First-principles data

wurtzite beryllia, Be-site Ge, neutral by HSE06 (partly with r2SCAN force constants) + T-matrix (remark: not checked against measurements) => resonant phonon-scattering frequency 2.9 THz
gallium(III) nitride, vacancy–Al defect pair (V$_{\mathrm{Ga}}$–Al$_{\mathrm{Ga}}$), charge -2, spin 1/2, about C1 symmetry, nucleus: Ga with 4 N at 1.94 to 1.96 Å, 4.74 Å from the atom with the most spin by r2SCAN on HSE06 geometries => quadrupole coupling eQVzz/h of ⁶⁹Ga 3.07 MHz, net spin on the atom (in its Voronoi cell) 0.003 electrons
(Be, Si)-codoped w-GaN with Be on 16.7% and Si on 16.7% of cation sites, stress-free, one quasi-random Ga32Be8Si8N48 cell by DFT (LDA) (remark: not checked against measurements) => static permittivity perpendicular to c (at fixed strain) 10.05, static permittivity along c (at fixed strain) 10.96
low-density non-crystalline InGaZnO$_{4}$ (mass density 4.75 g/cm³), In atom (with a share of the trapped electrons; neighbours O at 2.16, 2.16, 2.32 and 2.52 Å; nearest metal Ga at 2.70 Å; 1.8 Å from the defect) at an O vacancy (charge 0; the missing O was bonded to 2 In and 1 Ga; nearest metals Ga at 1.6 Å, In at 1.8 Å, In at 2.4 Å, Ga at 3.4 Å and In at 3.6 Å) by r2SCAN ΔSCF (remark: not checked against measurements; a learned potential made the glass) => core-level In 3d binding-energy shift (relative to its element's mean in the defect-free film) 0.14 eV
bare ($\bar{1}$11) surface of monoclinic HfO$_{2}$, surface Hf atom (bonded to 6 O, and to C of the adsorbate; 0.9 Å below the adsorbate-free surface's top heavy atom) beside intact adsorbed ZnEt2, coverage 0.76 per nm² by r2SCAN ΔSCF on r2SCAN+rVV10 geometries (remark: its lab check passed, but had no case like this; its calibration, in a metal, may not carry over; less sure for a transition metal in a compound) => core-level Hf 4f7/2 binding energy (from the vacuum level of the adsorbate-free surface, calibrated to one measured line) 21.59 eV
zinc(II) oxide, Zn-site Mg, charge 0, C3v symmetry, local vibrational mode: the 2nd highest of 2, in a phonon gap by RPBE at r2SCAN's lattice (remark: its lab check passed, but had no case like this) => harmonic wavenumber 305 cm-1
the product complex of the gas-phase silylation Rh(CH2CHCH2)3 + Si2H6 → Rh(CH2CHCH2)2(SiH3) + SiH3CH2CHCH2, singlet by PBE0-D3(BJ)//ωB97X-D3(BJ) (remark: not checked against measurements) => enthalpy at 298 K relative to the separated reactants -69.8 kJ/mol
[Sn(C$_{2}$H$_{3}$O$_{2}$)(OH)$_{5}$]²⁻ dissolved in water, octahedral, singlet, ligand bound by 1 carboxyl O; ligand, in any protonation state: acetate by ωB97M-V/SMD//B3LYP-D4 with no outer waters => intrinsic atomic orbital charge on Sn 1.90 e, intrinsic atomic orbital charge on the acetate ligand -0.69 e, mean intrinsic atomic orbital charge per hydroxide ligand -0.64 e, intrinsic atomic orbital charge on the most positive H 0.375 e
C at the Σ3 (111)[1$\bar{1}$0] STGB of W (bcc), interstitial, 5.75 solute atoms per nm² by PBEsol + Landauer transport (remark: the same calculation in r2SCAN missed its lab check on pure metals' clean boundaries; the functionals differ widely on the added resistance; may not be converged) => specific resistance added to the clean boundary's 0.34 fΩ m², specific resistance 1.75 fΩ m², mean electron reflection probability 61.9 %, Landauer conductance per area 0.3540 ×10¹⁵ S/m²
β-trisilicon tetranitride, As interstitial defect, charge +2, 1 unpaired electron, no free-carrier scattering, averaged over directions by HSE06 (partly with r2SCAN force constants) + T-matrix and Boltzmann transport (remark: the same calculation in r2SCAN missed its lab check on dopants that give free carriers; the defect's scattering is probably a little low; leaves out scattering by the defect's spin or reorientation; this method makes the pure crystal's conductivity far too high; rough, as an atom is too loosely held to be harmonic) => lattice thermal conductivity at 300 K (1e17 defects/cm³) 204 W/(m K), lattice thermal conductivity at 300 K (1e18 defects/cm³) 202 W/(m K), lattice thermal conductivity at 300 K (1e19 defects/cm³) 186 W/(m K), lattice thermal conductivity at 300 K (1e20 defects/cm³) 120 W/(m K), lattice thermal conductivity at 300 K (1e21 defects/cm³) 39.3 W/(m K)
Rh atom dissolved interstitially in amorphous TaC, relaxed from the largest voids, mean over sites by DFT (r2SCAN) (remark: this method missed its lab check; a learned potential made the glass; the glass settled further at some sites; other atoms move most in some hops; single hops understate the barrier to diffusion) => barrier of the easiest single hop 1.82 eV, solution energy at the easiest hop's saddle (against bulk Rh) 0.84 eV
gas-phase dissociative electron attachment e⁻ + AlMe2(OMe) → AlMe(OMe)⁻ + CH3 by CCSD(T)//ωB97X-D3(BJ) (remark: not checked against measurements) => thermochemical threshold energy at 0 K 2.36 eV
zinc blende boron monophosphide [F$\bar{4}$3m, no. 216], P-site F, charge +1, 1 unpaired electron, F relaxed off the site, no free-carrier scattering, 1e20 defects/cm³ by r2SCAN + T-matrix and Boltzmann transport (remark: this method missed its lab check on dopants that give free carriers; leaves out scattering by the defect's spin or reorientation) => mean phonon-defect scattering rate from the mass change alone (1.5 THz) 0.0050 ns⁻¹, mean phonon-defect scattering rate from the mass change alone (2 THz) 0.016 ns⁻¹, mean phonon-defect scattering rate from the mass change alone (3 THz) 0.083 ns⁻¹, mean phonon-defect scattering rate from the mass change alone (4 THz) 0.28 ns⁻¹, mean phonon-defect scattering rate from the mass change alone (6 THz) 1.8 ns⁻¹, mean phonon-defect scattering rate from the mass change alone (8 THz) 8.9 ns⁻¹
an extra F atom in amorphous Ta36Si14N50, in one cell, at the most stable site, with nearby atoms Si 1.70, Ta 2.20, N 2.45 Å away, without zero-point energy by PBEsol on rescaled r2SCAN geometries (remark: not checked against measurements; a cell of the glass isn't fully settled; a learned potential made the glass) => solution energy at the most stable site (per atom, from F2 gas) -3.55 eV
polar orthorhombic (Pca21) HfO2 with Sr on 3.12% of the cation sites and compensating vacancies on 1.56% of the O sites, (001) film at -1% biaxial strain, one quasi-random Hf31SrO63 cell, uniform polarization reversal with the polar and spacer layers swapping roles by DFT (r2SCAN) (remark: the same calculation in r2SCAN+rVV10 missed its lab check; real films switch at far lower fields) => intrinsic coercive field from the path's steepest slope (forward) 15.7 MV/cm, intrinsic coercive field from the path's steepest slope (backward) 14.3 MV/cm
rutile-type TiO$_{2}$ with 1 Al on the Ti sublattice and 1 F on the O sublattice per 8-formula-unit cell, lowest arrangement found, (110) film at +2% biaxial strain, space group P1, the ideal rutile cell's axes a ≤ b, single domain at 0 K and fixed strain by DFT (LDA) (remark: the same calculation in r2SCAN+rVV10 missed its lab check; the cell is polar, so this may be a frozen ferroelectric's response; r2SCAN+rVV10 missed a lab check of how strain shifts anatase's soft mode; undoped rutile TiO2 comes out much too soft) => polarization induced by 1 MV/cm (normal to the film, in the softer sense) 6.89 μC/cm², energy density stored at 1 MV/cm (normal to the film, in the softer sense) 3.51 J/cm³
surface reaction cyclo[CH(SiH$_{3}$)CHCHCHCH]* → (C5H5)* + SiH$_{3}$* over the Si-terminated (10$\bar{1}$2) plane of TaSi$_{2}$ by RPBE//rev-vdW-DF2 => energy of the transition state relative to the gas-phase reactant 0.29 eV
intermediate in the aqueous cleavage of the Si-Ge bond of SiF3-GeH3 (a cluster model of SiGe) by water, 3 further explicit waters, in pure water, associative path; at this point: adduct by ωB97M-V/SMD//B3LYP-D4 => Si-Ge Wiberg bond order (bond to the leaving group) 0.87, intrinsic atomic orbital charge on the central Si 1.69 e, intrinsic atomic orbital charge on the leaving Ge 0.11 e, Si-O Wiberg bond order (new bond) 0.66
Si$_{0.5}$Ge$_{0.5}$(100)-2×1 with one H saturating the dangling bond of each dimer atom, etch step (*Ge)2(*GeH)Si(OH) + H2O(g) + H2O(g) → (*Ge)(*GeH)Si(OH)2 + *GeH + H2O(g) (H2O breaking the Si-Ge back bond, with a second H2O as the proton's relay), at the Si that starts bonded to O at 1.66, Ge at 2.39, Ge at 2.39 and Ge at 2.46 Å, whose 2.39 Å bond breaks, 1.22 nm² cell by rev-vdW-DF2//r2SCAN+rVV10 (remark: r2SCAN+rVV10 missed its lab check on barriers; one random arrangement of the alloy) => activation barrier (from the adsorbed state) 1.34 eV, transition-state energy (relative to the separated reactants) 0.43 eV, reverse barrier (from the adsorbed products) 1.08 eV
AlN(10-10), with one OH on each top Al and one H on each top N, after replacing 6.5 OH per nm² by F, reaction OH(surface) + 1/2 F2(g) → F(surface) + 1/2 O2(g) + 1/2 H2(g), 0.93 nm² cell by HSE06//r2SCAN+rVV10 (remark: not checked against measurements; the starting surface has a lower form) => mean reaction energy (from zero up to this coverage) -0.77 eV
hydroxyl-terminated hexagonal La$_{2}$O$_{3}$(0001) with a surface OH density of 10.0 nm⁻², C atom (in C6H16HfN2; bonded to 2 H, N and C; one of 2 alike) of the adsorbed product of the step O-H* + O-Hf(NEtMe)3* → (O)2Hf(NEtMe)2* + HNEtMe (earlier: Hf(NEtMe)4 binds at O-H and loses NEtMe as HNEtMe), coverage 0.83 per nm² by PBEsol ΔSCF on r2SCAN+rVV10 geometries (remark: its lab check passed, but had no case like this; one of several forms of this termination; the surface is metastable, as it has a lower form; the product may have lower forms; a little less sure, as it converged slowly) => core-level C 1s binding energy (from the vacuum level of the adsorbate-free surface, calibrated to one measured line) 289.14 eV
germanium [Fd$\bar{3}$m, no. 227], cleavage along a (111) plane decorated with H interstitials, 3.58 H per nm² or 1 per 2 primitive cells of the plane, neutral cell, cut between atomic planes 2.46 Å apart by DFT (r2SCAN) (remark: not checked against measurements) => change in the rigid work of separation per H atom (from the pure crystal's) -2.04 eV, peak traction (in rigid separation) 9.28 GPa, relative change in the peak traction (from the pure crystal's) -45.1 %
the aqueous cleavage of the P-O bond of [PH(O)(OH)-OPH(O)2]⁻ by water, 3 further explicit waters, in pure water, direct path with no adduct by PBE0-D3(BJ)/SMD//B3LYP-D4 (remark: this method missed its lab check) => Gibbs energy barrier at 25 °C (largest rise from the reactants or any minimum reached first) 102.4 kJ/mol, log10 of the Eyring rate per bond in s⁻¹ (25 °C, in pure water) -5.1
ruthenium metal [P6$_{3}$/mmc, no. 194], close-packed ledges of alternating A and B character on the (0001) surface plane, unreconstructed, one layer high, from the vicinal (0 1 -1 12) surface with terraces 14.0 Å wide, mean of two alternating steps by DFT-PBEsol (remark: the same calculation in r2SCAN+rVV10 missed its lab check; not converged with the slab's thickness or the k-mesh) => step formation energy per period 615 meV, step formation energy per length 229.0 meV/Å